{"compound": "FeCu3", "space_group": "P-6m2", "method": "r²SCAN", "interband ε2 (0.5 eV)": 53, "interband ε2 (0.75 eV)": 34, "interband ε2 (1 eV)": 28, "interband ε2 (1.25 eV)": 18, "interband ε2 (1.5 eV)": 15, "interband ε2 (2 eV)": 15}
{"compound": "Sr2In3Sn2", "space_group": "C2/m", "method": "r²SCAN", "interband ε2 (3 eV)": 16, "interband ε2 (5 eV)": 4.1}
{"compound": "SmSbTe", "space_group": "P4/nmm", "method": "r²SCAN+rVV10", "interband ε2 (3 eV)": 12, "interband ε2 (5 eV)": 14}
{"compound": "Sc2MgRh4In", "space_group": "R-3m", "method": "r²SCAN", "interband ε2 (0.5 eV)": 64, "interband ε2 (0.75 eV)": 39, "interband ε2 (1 eV)": 43, "interband ε2 (1.25 eV)": 38, "interband ε2 (1.5 eV)": 23, "interband ε2 (2 eV)": 11}
{"compound": "Si2Te3", "space_group": "P-31m", "method": "r²SCAN+rVV10", "interband ε2 (3 eV)": 19, "interband ε2 (5 eV)": 12}
{"compound": "VMn2Zn", "space_group": "P4/mmm", "method": "r²SCAN", "interband ε2 (3 eV)": 21, "interband ε2 (5 eV)": 11}
{"compound": "IrPd2Pt3", "space_group": "C2/m", "method": "r²SCAN", "interband ε2 (3 eV)": 12, "interband ε2 (5 eV)": 4.4}
{"compound": "Nb12IrAl3", "space_group": "Pmmm", "method": "r²SCAN", "interband ε2 (3 eV)": 19, "interband ε2 (5 eV)": 11}
{"compound": "La3Cu3Al", "space_group": "Cmcm", "method": "r²SCAN", "interband ε2 (0.5 eV)": 95, "interband ε2 (0.75 eV)": 72, "interband ε2 (1 eV)": 50, "interband ε2 (1.25 eV)": 40, "interband ε2 (1.5 eV)": 29, "interband ε2 (2 eV)": 19}
{"compound": "Sc6As2PTe3", "space_group": "C2/m", "method": "r²SCAN", "interband ε2 (0.5 eV)": 14, "interband ε2 (0.75 eV)": 4.7, "interband ε2 (1 eV)": 2.4, "interband ε2 (1.25 eV)": 4.5, "interband ε2 (1.5 eV)": 10, "interband ε2 (2 eV)": 8.5}
{"compound": "Ag2CuGeTe4", "space_group": "I-4", "method": "r²SCAN+rVV10", "interband ε2 (3 eV)": 6.3, "interband ε2 (5 eV)": 9.5}
{"compound": "Ca3Ir3Ge8", "space_group": "C2/m", "method": "r²SCAN", "interband ε2 (3 eV)": 16, "interband ε2 (5 eV)": 10}
{"compound": "Sc3Zr3FeSb2", "space_group": "P-62m", "method": "r²SCAN", "interband ε2 (3 eV)": 13, "interband ε2 (5 eV)": 8.8}
{"compound": "AgGa4Al7", "space_group": "P-3m1", "method": "r²SCAN", "interband ε2 (3 eV)": 6.8, "interband ε2 (5 eV)": 1.4}
{"compound": "Sr2YPt4In3", "space_group": "P-4m2", "method": "r²SCAN", "interband ε2 (3 eV)": 8.1, "interband ε2 (5 eV)": 4.8}
{"compound": "Ta5GaSn2", "space_group": "I4/mcm", "method": "r²SCAN", "interband ε2 (0.5 eV)": 55, "interband ε2 (0.75 eV)": 39, "interband ε2 (1 eV)": 32, "interband ε2 (1.25 eV)": 28, "interband ε2 (1.5 eV)": 24, "interband ε2 (2 eV)": 22}